Calculated properties

Crystal & Symmetry & System & Functional & Remark & Result \\
\hline
PdGa3 & Cmcm & (100) surface, 8.5 Å film & PBEsol & - & surface energy σ 0.99 J m⁻² \\
Fe2P-type Pt$_2$Ge & - & - & optPBE-vdW & - & density of states within about 0.4 eV of the Fermi energy 0.262 states/eV per atom \\
manganese aluminate spinel & Fd$\bar{3}$m & - & PBEsol+U+SOC & not the ground state & magnetization M 0.71 μB/atom \\
SbSe$_2$ & - & neutral antimony vacancy (V$_{\mathrm{Sb}}$) in a sheet, 48 atoms/cell & PBEsol & - & electron work function 5.32 eV \\
B2 CaPd & - & neutral palladium vacancy (V$_{\mathrm{Pd}}$), supercell size: 32 atoms, chemical potential limit: Ca-rich & SevenNet-l3i5 (machine-learned potential) & - & defect formation energy -0.31 eV \\
strontium nitride hydride (Sr$_2$NH) & P$\bar{3}$m1 & - & PET-OMAD-S (machine-learned potential) & - & Hill shear modulus 23.40 GPa; Hill Young's modulus E$_H$ 58.19 GPa; C$_{11}$ 95.51 GPa; C$_{12}$ 34.10 GPa; C$_{13}$ 2.00 GPa; C$_{33}$ 80.60 GPa \\
Pb$_4$Cd$_3$SeTe$_6$ & P$\bar{1}$ & neutral tellurium antisite on the lead site (Te$_{\mathrm{Pb}}$) (next to 1 Se and 5 Te), 28 atoms/cell & B3PW91 & - & computed widest band gap in the vicinity of the Fermi level 1.028 eV; computed energy gap between occupied and unoccupied states 1.028 eV \\
Zr$_2$PtGe$_2$ & P4/mbm & neutral platinum vacancy (V$_{\mathrm{Pt}}$), 30 atoms/cell & vdW-DF-cx & doubtful: the average over energy may be far from the value at the Fermi level itself, and can even change the other way & density of states within about 0.4 eV of the Fermi energy 0.539 states/eV per atom \\
HfIr2Zn & Fm-3m & - & PBEsol & - & volume 15.2 Å³/atom \\
Zr$_2$TiSnO$_8$ & Pmma & - & HSE06 & - & computed band-gap energy 3.63 eV \\
WCr$_2$PtN & P4/mmm & - & HSE06 & - & largest on-site spin moment 2.338 μ_B \\
In$_2$NP & Cm & neutral indium vacancy (V$_{\mathrm{In}}$) (site 3 of 6), 36 atoms/cell & r2SCAN & - & maximum atomic displacement in the host lattice 0.409 Å \\
beryllium oxide (BeO) & F$\bar{4}$3m & (110)-oriented surface, d$_{slab}$ = 5.4 Å & HSE06 & - & surface energy σ 1.50 J m⁻² \\
Cd7BiSe8 & Cm & close pair & r2SCAN & doubtful: the cell, or its vacuum, may be too small for this result & E(pair) − E(isolated defects) -0.824 eV \\
(100) AuCu$_2$Zn surface & I$\bar{4}$m2 & d$_{slab}$ = 5.6 Å & r2SCAN & - & surface energy σ 1.39 J m⁻² \\
La$_2$Pd$_2$SiAs & P$\bar{6}$m2 & - & PBEsol & - & volume 21.8 Å³/atom \\